DFT results

At the HSE06 level, a nearest-neighbor v$_\text{O}$–v$_\text{O}$ pair in monoclinic HfO$_2$ (on the O site with 3 Hf neighbours at a mean 2.08 Å and the O site with 3 Hf neighbours at a mean 2.08 Å, net spin 1 μB at charge +3 and 0 μB at charge +2) (remark: the pair isn't bound at some charges) shows a configuration coordinate displacement ΔQ for the +3/+2 transition of 3.50 amu^½ Å and a maximum ionic displacement between the +3 and +2 charge states of 0.22 Å. At the HISS level, a nearest-neighbor C$_\text{Al}$–v$_\text{O}$ pair in α-Al$_2$O$_3$ (net spin 1 μB at charge -2 and 0 μB at charge -3, in a metastable form at charge -2) (remark: it has rearranged away from the named sites; the same atoms are lower as another defect; one charge is never the lowest (negative U); a lower electronic state was found) shows a configuration coordinate displacement ΔQ for the -2/-3 transition of 7.59 amu^½ Å and a maximum ionic displacement between the -2 and -3 charge states of 1.07 Å. According to r2SCAN, the Ca$_\text{Sn}$ defect in rutile SnO$_2$ [P4$_2$/mnm] (net spin 3 μB at charge +1 and 2 μB at charge 0) (remark: the spin is unsure; one charge would lose its carrier to a band) has a configuration coordinate displacement ΔQ for the +1/0 transition of 2.38 amu^½ Å and a maximum ionic displacement between the +1 and 0 charge states of 0.13 Å. At the r2SCAN level, the C$_\text{i}$ defect in 3C-SiC (net spin 1 μB at charge +1 and 2 μB at charge 0) (remark: the spin is unsure) shows a configuration coordinate displacement ΔQ for the +1/0 transition of 0.96 amu^½ Å and a maximum ionic displacement between the +1 and 0 charge states of 0.06 Å. At the DD-r²SCAN level, a nearest-neighbor Au$_\text{Si}$–B$_\text{Si}$ pair in Si (net spin 2 μB at charge 0 and 3 μB at charge -1) (remark: the spin is unsure; the pair isn't bound at some charges) shows a configuration coordinate displacement ΔQ for the 0/-1 transition of 1.29 amu^½ Å and a maximum ionic displacement between the 0 and -1 charge states of 0.08 Å. At the DD-r²SCAN level, the O$_\text{i}$ defect in AlN (net spin 0 μB at charge 0 and 1 μB at charge -1) (remark: one charge is never the lowest (negative U)) shows a configuration coordinate displacement ΔQ for the 0/-1 transition of 4.51 amu^½ Å and a maximum ionic displacement between the 0 and -1 charge states of 0.82 Å. According to r2SCAN, vanadium (V, which isn't a vacancy) on Si's site in Si2N2O [Cmc21] (net spin 1 μB at charge 0 and 2 μB at charge -1) has a configuration coordinate displacement ΔQ for the 0/-1 transition of 1.41 amu^½ Å and a maximum ionic displacement between the 0 and -1 charge states of 0.18 Å. According to HSE06, the Tc$_\text{Zr}$ defect in monoclinic ZrO$_2$ [P2$_1$/c] (net spin 2 μB at charge +1 and 3 μB at charge 0) has a configuration coordinate displacement ΔQ for the +1/0 transition of 3.57 amu^½ Å and a maximum ionic displacement between the +1 and 0 charge states of 0.41 Å. At the HSE06 level, a nearest-neighbor Zn$_\text{Ga}$–v$_\text{Ga}$ pair in monoclinic InGaZnO$_4$ [P2/m] (with its cations ordered, net spin 1 μB at charge -1 and 0 μB at charge -2) (remark: one charge is never the lowest (negative U); the spin is unsure; the pair isn't bound at some charges) shows a configuration coordinate displacement ΔQ for the -1/-2 transition of 6.31 amu^½ Å and a maximum ionic displacement between the -1 and -2 charge states of 0.61 Å. According to HSE06, a vacancy of N next to interstitial H in beta-Si3N4 [P63/m] (on the N site with 3 Si neighbours at a mean 1.74 Å, net spin 1 μB at charge -1 and 0 μB at charge -2, in a metastable form at charge -1) (remark: one charge is never the lowest (negative U)) has a configuration coordinate displacement ΔQ for the -1/-2 transition of 1.68 amu^½ Å and a maximum ionic displacement between the -1 and -2 charge states of 0.23 Å. According to HISS, the N$_\text{O}$ defect in bixbyite Sc$_2$O$_3$ (net spin 1 μB at charge +2 and 0 μB at charge +1) has a configuration coordinate displacement ΔQ for the +2/+1 transition of 1.72 amu^½ Å and a maximum ionic displacement between the +2 and +1 charge states of 0.12 Å.